Calculations on W4BC (space group Pca21) (2 + 2 superlattice) with GGA-PBEsol yield an electronic DOS in a window of about ±0.4 eV centered on the Fermi energy of 0.444 states/eV per atom.
Calculations on Ti$_4$WRu$_3$ (space group #123) with OFR2 yield an electronic DOS in a window of about ±0.4 eV centered on the Fermi energy of 0.530 states/eV per atom.
With r²SCAN, we obtain for rock-salt InSe an electronic DOS in a window of about ±0.4 eV centered on the Fermi energy of 0.434 states/eV per atom.
With GGA-PBEsol, we obtain for IrGe (space group #62) an electronic DOS in a window of about ±0.4 eV centered on the Fermi energy of 0.528 states/eV per atom.
With GGA-PBEsol, we obtain for AmOBr (space group #129) (remark: doubtful) an electronic DOS in a window of about ±0.4 eV centered on the Fermi energy of 1.458 states/eV per atom and a near-E$_F$ spin polarization of 100 %.
Calculations on CoPdSi$_2$ (space group #4) with GGA-PBEsol yield an electronic DOS in a window of about ±0.4 eV centered on the Fermi energy of 0.385 states/eV per atom.
With GGA-PBEsol, we obtain for Cu$_2$Ni$_2$InSb (space group #115) (m/n superlattice, m = 2, n = 2) an electronic DOS in a window of about ±0.4 eV centered on the Fermi energy of 0.680 states/eV per atom.
Calculations on Ti$_2$SnC MAX phase with LDA yield an electronic DOS in a window of about ±0.4 eV centered on the Fermi energy of 0.509 states/eV per atom.
Calculations on Zr2MoWSe8 (space group Pm) (1 + 1 superlattice) with HSE06+D3(BJ) yield an electronic DOS in a window of about ±0.4 eV centered on the Fermi energy of 0.341 states/eV per atom.
Calculations on CoZnGe (space group #38) with r²SCAN yield an electronic DOS in a window of about ±0.4 eV centered on the Fermi energy of 0.543 states/eV per atom.
With HSE, we obtain for Zr4RuRh3 (space group Amm2) an electronic DOS in a window of about ±0.4 eV centered on the Fermi energy of 0.337 states/eV per atom.
With r²SCAN, we obtain for AgAu (space group P4/nmm) (2 + 2 superlattice) an electronic DOS in a window of about ±0.4 eV centered on the Fermi energy of 0.259 states/eV per atom.
With AM05, we obtain for U$_2$CuNiP$_4$ (space group #115) (m/n superlattice, m = 1, n = 1) an electronic DOS in a window of about ±0.4 eV centered on the Fermi energy of 1.335 states/eV per atom, a near-E$_F$ spin polarization of 61.32 % and a highest spin moment of any atom of 1.464 μ_B.
With r²SCAN, we obtain for Ta3Nb3GaPt (space group R3) (1 + 1 superlattice) an electronic DOS in a window of about ±0.4 eV centered on the Fermi energy of 1.082 states/eV per atom.
With r²SCAN+D3(BJ), we obtain for TaPtSe4 (space group P-3m1) (2 + 2 superlattice) an electronic DOS in a window of about ±0.4 eV centered on the Fermi energy of 0.313 states/eV per atom, a modulus of rigidity (Hill average) of 25.51 GPa, a Young's modulus E in the Hill approximation of 63.62 GPa, a second-order elastic constant C$_{11}$ of 141.0 GPa, a second-order elastic constant C$_{12}$ of 41.40 GPa and a second-order elastic constant C$_{13}$ of 19.40 GPa.
Calculations on CdY$_3$Al$_2$ (space group #123) with r²SCAN yield an electronic DOS in a window of about ±0.4 eV centered on the Fermi energy of 0.492 states/eV per atom.
Calculations on CdHgS2 (space group R-3m) with r²SCAN+rVV10 yield an electronic DOS in a window of about ±0.4 eV centered on the Fermi energy of 0.319 states/eV per atom.
Calculations on CsCl-type ScPd with GGA-PBEsol yield an electronic DOS in a window of about ±0.4 eV centered on the Fermi energy of 0.722 states/eV per atom.
Calculations on Zn$_3$Ir$_3$Co$_2$ (space group #47) (m/n superlattice, m = 1, n = 1) with AM05 yield an electronic DOS in a window of about ±0.4 eV centered on the Fermi energy of 1.245 states/eV per atom, a near-E$_F$ spin polarization of -38.61 % and a highest spin moment of any atom of 1.419 μ_B.
With r²SCAN, we obtain for ordered Ba$_{0.5}$Sr$_{0.5}$O$_4$ (space group #10) (m/n superlattice, m = 2, n = 2) (remark: doubtful: the cells may differ in a second way, such as a distortion that only some of them made, so their differences needn't come from the stated change) an electronic DOS in a window of about ±0.4 eV centered on the Fermi energy of 0.780 states/eV per atom.
Calculations on LaCo$_2$BC (space group #107) with HSE yield an electronic DOS in a window of about ±0.4 eV centered on the Fermi energy of 0.261 states/eV per atom.
Calculations on Ag$_3$Al (space group #59) with r²SCAN+rVV10 yield an electronic DOS in a window of about ±0.4 eV centered on the Fermi energy of 0.291 states/eV per atom.
Calculations on CaLaCu$_2$Si$_2$Ge$_2$ (space group #38) (m/n superlattice, m = 1, n = 1) with HISS yield an electronic DOS in a window of about ±0.4 eV centered on the Fermi energy of 0.222 states/eV per atom.
Calculations on Hf$_4$CN$_2$ (space group #119) with r²SCAN yield an electronic DOS in a window of about ±0.4 eV centered on the Fermi energy of 0.463 states/eV per atom.